transition-state theory on RPBE with r²SCAN+rVV10's prefactor predicts that a S monomer on Cu(100) (remark: the same calculation in r2SCAN+rVV10 missed its lab check on barriers) has a site-to-site jump frequency per path along the easiest direction at 25 °C of 0.047 s⁻¹, a site-to-site jump frequency per path along the easiest direction at 100 °C of 31 s⁻¹, a site-to-site jump frequency per path along the easiest direction at 250 °C of 51000 s⁻¹ and a site-to-site jump frequency per path along the easiest direction at 400 °C of 3.1e+06 s⁻¹.
harmonic transition-state theory on RPBE//rev-vdW-DF2 gives the reaction Si2H6* → 2 SiH3* on Ni/Si-terminated NiSi(111) precovered with 2.6 PF3 per nm² (1.16 nm² cell) (remark: the surface itself rearranges; the layer rearranges into a higher form than its reference, and a lower one may exist; the reactant is unbound in this method, so this means little) a log10 of the forward rate coefficient in s⁻¹ at 200 °C of -0.8, a log10 of the forward rate coefficient in s⁻¹ at 300 °C of 1.3 and a log10 of the forward rate coefficient in s⁻¹ at 400 °C of 2.7.
DFT-r2SCAN gives N on O's site in amorphous In-Zn oxide (In:Zn = 1:1) (mean over sites) (remark: a learned potential made the glass; not checked against measurements, and a related check on crystals missed; the sites that gave a value needn't be typical) a ΔE for filling V_O with ½N2 (q = 0 → -1, EF = E_CBM, negative if favorable) of 1.05 eV.
ωB97M-V/C-PCM//B3LYP-D4 gives the aqueous oxidation of the Si-H bond of Si-H on the dimer of a nine-atom cage cut from Si(100) and capped with H (a cluster model of silicon) by H2O2 with NH3 (3 additional explicit water molecules, 1 M preassociated etchant, stepwise oxidation) (remark: this method missed its lab check; probably too high, as this functional overestimates saddles with a long O-O bond) a ΔG(isolated reactants → TS2) at 25 °C (H-O forms while Si-H and O-O break in TS2) of 122.8 kJ/mol.
HSE06 on r²SCAN geometries gives an In atom (bonded to 5 O; to 6 O without the defect; 2.60 Å from the defect) at an O vacancy (charge 0; the missing O was bonded to 3 In and 1 Ga; nearest metals Ga at 1.6 Å, In at 1.8 Å, In at 2.6 Å, In at 2.7 Å and Ga at 3.2 Å) in amorphous In-Ga-Zn-O (In:Ga:Zn = 1:4:1) (remark: such values missed their lab check, which had only other elements; a learned potential made the glass) a ¹¹⁵In quadrupolar coupling constant C_Q of 216 MHz.
LAK on r²SCAN geometries gives a Ga atom (with a share of the trapped electrons; neighbours O at 1.85, 1.88 and 1.92 Å; nearest metal Ga at 2.42 Å; 2.95 Å from the defect) at interstitial H (charge -1; as a hydroxyl; nearest metals Ga at 2.4 Å, Ga at 2.5 Å, Ga at 2.8 Å, Ga at 3.0 Å and Ga at 3.0 Å) in amorphous Ga2O3 (remark: such values missed their lab check; a learned potential made the glass; metals trap two of the electrons; includes a lasting rearrangement of the glass; the sign means little, as η is near 1) a ⁷¹Ga quadrupolar coupling constant C_Q of -22.1 MHz and a ηQ of 0.89.
optB88-vdW//rev-vdW-DF2 predicts that Si2Cl6* dissociation into SiCl2SiCl3* and Cl* on Si-terminated Mo3Si(110) with 5.2 preadsorbed I atoms per nm² (lateral cell area: 1.35 nm²) (remark: the same calculation in rev-vdW-DF2 missed its lab check on clean surfaces' barriers; a lower path may have been missed; only an estimate, as no saddle converged) has a forward barrier Ea,fwd, referenced to the adsorbed reactant of 1.04 eV and a transition-state energy relative to the gas-phase reactant of 0.22 eV.
ωB97M-V//ωB97X-D3(BJ) gives the gas-phase reaction Al(CH3CH(CH3)O)(CH3)2 + SiF(OSiH3)3 → Al(CH3CH(CH3)O)(CH3)F + Si(CH3)(OSiH3)3 (second reactant: a molecular model of a fluoride; surface modeled: silica) (remark: not checked against measurements) a H(products) − H(reactants) at 298 K of -48.2 kJ/mol, a Gibbs free energy of the products relative to the reactants at 100 °C and 1 bar of -38.6 kJ/mol, a Gibbs free energy of the products relative to the reactants at 200 °C and 1 bar of -36.5 kJ/mol, a Gibbs free energy of the products relative to the reactants at 300 °C and 1 bar of -34.6 kJ/mol and a Gibbs free energy of the products relative to the reactants at 400 °C and 1 bar of -32.7 kJ/mol.
DFT-PBEsol predicts that polar orthorhombic (Pca21) ZrO2 with Nd on 6.25% of the cation sites and compensating vacancies on 1.56% of the O sites (epitaxially strained to the (111) plane of the polar phase at -2% biaxial strain, in its own lowest-energy orientation, single Zr30Nd2O63 SQS) (remark: not checked against measurements) has an energy difference from the polar Pca2_1 film, E − E_film(Pca2_1) of -0.7 meV per formula unit.
RPBE on r²SCAN geometries gives a Li atom occupying an Al lattice site in ScAl intermetallic (space group Pm-3m, #221) (Δμi ≤ 0 and vacancy E_f ≥ 0 as the only bounds on the rich limits, no limits from other compounds) (remark: not checked against measurements) a dissolution energy of Li from bulk Li (Sc-rich) of -0.45 eV and a dissolution energy of Li from bulk Li (Al-rich) of 0.41 eV.
DFT-r2SCAN predicts that the 84 O atoms in amorphous Ga-Zn oxide (Ga:Zn = 1:2) (defect-free, quenched sample 3) (remark: not checked against measurements; a learned potential made the glass) has an initial-state σ(ΔEB) of O 1s across atoms of 0.42 eV, a lowest initial-state O 1s core-level shift (CLS) with respect to the mean binding energy of -0.94 eV and a maximum initial-state O 1s binding-energy shift relative to the mean over these atoms of 0.91 eV.
rev-vdW-DF2 predicts that the reaction Ti(NH2)Cp2* + H* → Ti(NH2)(Cp)* + CpH* on N/Ti-terminated TiN(100) (remark: the saddle is only one stage's, and another may be higher; the barrier may be far too high, as the path may not begin at the reactant's lowest pose; DFT didn't follow the whole path) has a Ti-C bond length in the transition state (breaking bond) of 2.35 Å, a dTS(C-H), forming bond of 1.41 Å, a modulus of the imaginary harmonic frequency of the transition structure on a rigid slab of 1386 cm-1, a net Bader charge on the adsorbate in the activated complex of -0.30 e and a zero-point vibrational energy correction to the forward reaction barrier of -0.01 eV.
HSE06//r²SCAN+rVV10 predicts that the removal of one surface atom as GeBr4(g) on Br/Si0.5Ge0.5(100)-p(2×2) (buckled dimers) at 13.1 Br nm⁻², from the clean surface (A = 1.23 nm² per surface cell) (remark: not checked against measurements; a rebuilt layer, which a real surface needn't reach; an upper bound; one random arrangement of the alloy) has a removal energy at the easiest site found, with any ligands taken from the surface of 1.33 eV.
DFT-HSE06 gives an O atom (bonded to 2 Si at 1.59 to 1.60 Å with an angle of 120°; 3.8 Å from the defect's centre; 4.0 Å into the amorphous Si2N2O from the interface) at an N vacancy (charge +1; 0.7 Å into the amorphous Si2N2O from the interface) in a stack of Si2N2O/Si(001) (remark: one small model of the interface; atoms move off their sites) a ground-state O partial charge from intrinsic atomic orbitals of -0.91 e.
RPBE//rev-vdW-DF2 predicts that SiH3CH3* dissociation into SiH2CH3* and H* on the Si-terminated (112) surface of tetragonal WSi2 with 12.9 preadsorbed O atoms per nm² (lateral cell area: 1.24 nm²) (remark: the surface itself rearranges; may include a further rebuilding of the surface) has a forward barrier Ea,fwd, referenced to the adsorbed reactant of 1.43 eV, a reverse reaction barrier with respect to separately adsorbed products of 1.35 eV and a transition-state energy relative to the gas-phase reactant of 1.47 eV.
RPBE on r²SCAN geometries predicts that the recoil ejection of HfF2 from the surface of amorphous HfO2 with 6.7 OH per nm², then modified (OH replaced by F: 3.3 per nm²) (kick along the outward normal to the group HfF2 as a whole with ligands that it shared with its neighbours, which has 4 Hf-O and 1 F-Hf bonds to the surface and whose Hf lies 1.91 Å below the highest atom, 1.19 nm² cell at 0 K) (remark: not checked against measurements; a learned potential made the glass) has a ΔE for removal of neutral HfF2 to infinity (all atoms frozen) of 14.44 eV.
HSE06 on r²SCAN geometries gives an O atom (bonded to 1 Ga and 2 Zn; 2.71 Å from the defect) at an O vacancy with one H 3.9 Å away (charge -1; as H on metal; the missing O was bonded to 3 Ga; the metals nearest to the vacant site are Ga at 1.3 Å, Ga at 1.5 Å, Zn at 1.8 Å, Zn at 3.2 Å and Zn at 3.3 Å) in non-crystalline Ga-Zn oxide of metal composition Ga:Zn = 1:1 (remark: such values missed their lab check; a learned potential made the glass; metals trap two of the electrons) a ¹⁷O quadrupolar coupling constant C_Q of 4.80 MHz.
RPBE predicts that an In monomer on Zr(0001) (remark: the same calculation in r2SCAN+rVV10 missed its lab check on barriers; the program warned about an electronic state; the slab's magnetism may be an artefact) has a hopping barrier along the easiest diffusion direction of 0.087 eV.
HSE06 ΔSCF on r²SCAN+rVV10 geometries predicts that a Cl atom (bonded to Hf; Cl-Hf 2.33 Å) of intact adsorbed HfCl4 on fluorinated wurtzite ZnO(10-10), with 11.9 F per nm² (coverage 0.75 per nm²) (remark: its lab check passed, but had no case like this; the surface is metastable, as it has a lower form; at best metastable, as a reacted form is lower; a bond of the surface opens) has a binding energy Eb of the chlorine 2p3/2 level with respect to the vacuum level of the surface without adsorbates (calibrated to one measured line) of 205.10 eV.
G0W0@ωB97X-D3(BJ)//ωB97X-D3(BJ) predicts that gaseous CHFBrI (name: bromofluoroiodomethane) has a negative of the energy of occupied level 7 relative to vacuum, counted from the highest, degenerate levels grouped of 17.1 eV and a negative of the energy of occupied level 8 relative to vacuum, counted from the highest, degenerate levels grouped of 18.6 eV.
B3LYP-D4/C-PCM gives transition state 1 of aqueous acid hydrolysis by H3O⁺ cleaving the Ge-Si bond of Ge(SiH3)3-SiH3, modelling SiGe (3 further explicit waters, etchant at 1 mol/L, dissociative path; at this point: Ge-Si breaks and 2 H transfers) a Ge–Si distance to the leaving group of 2.660 Å and an imag. freq. (abs. value) of 1173 cm-1.
PBEsol on HSE06 geometries predicts that a pair made of antisite Si on the N sublattice and a B atom occupying a Si lattice site in beta-N4Si3 (charge +1, spin 1/2, on the N site with 3 Si at a mean 1.73 Å, about C1 symmetry, nucleus: Si with 3 N at 1.71 to 1.72 Å and 1 Si at 2.21 Å, 2.21 Å from the atom with the most spin) has a net spin within the atom's Voronoi cell of 0.030 electrons.
DFT-r2SCAN predicts that a Ta atom (bonded to 6 N at 2.15 to 2.29 Å; 2.0 Å into the electrode from the electrode's outer plane) in a stack of amorphous Al2O3 sandwiched between TaN(001) electrodes (remark: one small model of the interface; the stack has a lower, rebuilt form) has a tantalum net charge from Bader partitioning of the ground-state density of 1.61 e.
r²SCAN+rVV10 predicts that polar orthorhombic (Pca21) HfO2 with Lu on 6.25% of the cation sites and compensating vacancies on 1.56% of the O sites ((001) film at -2% biaxial strain, one quasi-random Hf30Lu2O63 cell) has a mass per unit volume of 10.723 g/cm3 and an effective frequency of the polar phonons of 325 cm-1.
transition-state theory on HSE06-D3(BJ)//r²SCAN+rVV10 predicts that the etch step SF6(g) → 2 F (each on 1 Si) + SF4 (near the surface, with no covalent bond to it), with the surface's Si-Si parted (SF6 breaking its S-F bond) on bare Si(111), with adatoms and rest atoms (2×2) (1.54 nm² cell) (remark: not checked against measurements) has a log10 of the gas-surface reaction rate per open site in s⁻¹ at 1 Torr and 25 °C, gas phase as the initial state of -8.1, a log10 of the gas-surface reaction rate per open site in s⁻¹ at 1 Torr and 250 °C, gas phase as the initial state of -3.0, a log10 of the gas-surface reaction rate per open site in s⁻¹ at 1 Torr and 600 °C, gas phase as the initial state of 0.0, a log10 of the unimolecular rate constant in s⁻¹ at 25 °C, adsorbed state to transition state of -1.8, a log10 of the unimolecular rate constant in s⁻¹ at 250 °C, adsorbed state to transition state of 4.8 and a log10 of the unimolecular rate constant in s⁻¹ at 600 °C, adsorbed state to transition state of 8.4.
r²SCAN+rVV10 predicts that polar orthorhombic (Pca21) ZrO2 with Be on 3.12% of the cation sites and compensating vacancies on 1.56% of the O sites ((001) film, equibiaxial strain 0%, one SQS realization (Zr31BeO63), lowest unconstrained path found for polarization switching in 32 f.u.) has a transition-state cell volume normalized per cation site of 34.05 Å^3 and a calculated electronic band gap (at the transition state) of 4.42 eV.
rev-vdW-DF2//r²SCAN+rVV10 gives the ligand transfer O* + SOF2 → O-SOF* + F*, which hands F to a top Mo atom (originally bonded to 6 O) on unmodified α-MoO3(010) surface (A = 1.29 nm² per surface cell) (remark: not checked against measurements; the slab may be too thin) an activation barrier relative to the adsorbed state of 1.49 eV, a transition-state energy relative to the separated reactants of 1.33 eV, an activation energy of the reverse reaction of 0.87 eV and an overall barrier height, max(Ej − Ei) for state j after state i of 1.49 eV.
r²SCAN-D4//ωB97X-D3(BJ) predicts that the reaction of TaBr2F3 with HF to form TaBrF4 and HBr in the gas phase (remark: the same calculation in ωB97M-V missed its lab check on activation energies) has an activation enthalpy at 298 K relative to the separated reactants on the singlet surface of -28.1 kJ/mol.
ωB97X-D3(BJ) predicts that the gas-phase ligand exchange Pt(CH3)2(cod) + GeH4 ⟶ PtH(CH3)(cod) + GeH3CH3 (cod: 1,5-cyclooctadiene) has an entropy change at 298 K and 1 bar from the separated reactants to the singlet activated complex of step 1 of 2 of -167.9 J/(mol K) and a zero-point energy contribution to the transition-state enthalpy relative to the separated reactants (singlet pathway, step 1 of 2) of 9.8 kJ/mol.
LAK on r²SCAN geometries predicts that an O atom (bonded to 3 Ga at 1.86 to 1.96 Å) (the 2nd highest in coupling of 3 such) in non-crystalline Ga-Zn oxide of metal composition Ga:Zn = 5:1 (sample 8, generated by quenching, no defect introduced) (remark: such values missed their lab check; a learned potential made the glass) has a ¹⁷O quadrupolar coupling constant C_Q of 5.54 MHz.
rev-vdW-DF2 predicts that the dissociation of adsorbed HCOOH into adsorbed COOH and H on F-precovered Mo(321) (10.8 F atoms per nm²) (lateral cell area: 1.11 nm²) has a C-H bond length in the transition state (breaking bond) of 1.34 Å, a modulus of the imaginary harmonic frequency of the transition structure on a rigid slab of 124 cm-1, a net Bader charge on the adsorbate in the activated complex of -0.57 e and a zero-point vibrational energy correction to the forward reaction barrier of -0.14 eV.
HSE06 on r²SCAN geometries gives an O atom (bonded to 4 Zn; 3.15 Å from the defect) at an O vacancy (charge 0; the missing O was bonded to 5 Zn; nearest metals Zn at 1.9 Å, Zn at 2.0 Å, Zn at 2.1 Å, Zn at 2.4 Å and Zn at 2.6 Å) in non-crystalline Ga-Zn oxide of metal composition Ga:Zn = 1:5 (remark: such values missed their lab check; a learned potential made the glass) a ¹⁷O quadrupolar coupling constant C_Q of -1.15 MHz.